Calculated properties

Task: estimate the r2SCAN+rVV10 result for the band of the O-H stretch of weakly hydrogen-bonded OH bonded to Si (the 2nd highest in wavenumber of 3 such; one mode per cell) at the reacting site after the step O-H* + HfI4 → O-HfI3* + HI on hydroxylated (101) face of α-cristobalite SiO2 with 4.9 OH nm⁻² present as single silanols (1.6 nm² supercell) (remark: the product may have lower forms).
Answer: mean length of the stretching bonds 0.966 Å, Cartesian force constant between the bond's two atoms (along the bond) 47.2 eV/Å² and hydrogen-bond length from H to I 2.76 Å